DFT results

1. tantalum titanium carbide (TaTi₄C₅) (space group I4/m), Si_C (next to 2 Ta and 4 Ti), sublattice concentration 1/15: r²SCAN+SOC density of electronic states g(E) within roughly 0.4 eV on either side of the Fermi level 0.220 states/eV per atom
2. Mg-Au-Ag compound Mg₂AuAg (space group P4/mmm), Cu_Mg, sublattice concentration 1/16: BLYP (remark: doubtful: it includes the strain energy of another functional's geometry) substitution energy E_sub 1.03 eV
3. Mg7Au (space group Fm-3m), Pb substituting for Mg (next to 12 Mg), 1 in 56: DFT (r2SCAN) unit-cell edge length a 8.722 Å, doped-site bond distance d_avg, averaged over the 12 nearest neighbours 3.105 Å, per-atom volume change ΔV/V0 0.193 %
4. Fe-Pd-Ni-Pt compound Fe₂Pd₂Ni₃Pt₃ (space group P1): EAM (force field) vt (polycrystal) 1.923 km/s, Debye characteristic temperature from elastic data 276.5 K
5. GaMg₂SbN₄ (space group Pmn2₁), Au_Mg, sublattice concentration 1/8: hybrid DFT (HSE06) calculated E_LUMO − E_HOMO 1.143 eV, total spin moment per cell 1 μB, largest atomic spin magnetic moment 0.312 μB
6. La-Co-Bi compound La₃Co₃Bi (space group P6₃/m), (0001) facet, 10.6-Å-thick slab: DFT (r2SCAN) γ_surf 0.98 J/m²
7. zinc aluminum oxide (ZnAl₂O₄) (space group Cmcm): DFT (LDA) (remark: doubtful: it includes the strain energy of another functional's geometry) formation energy per atom -2.91 eV per atom [experiment: ZnAl2O4 (Fd-3m): formation enthalpy = -3.0668 eV/atom (298 K)]
8. ordered Hg₀.₄Zn₀.₆S₀.₂Te₀.₈ (space group Cm): PET-MAD-S 1.6 (machine-learned potential) volume 29.3 Å³/atom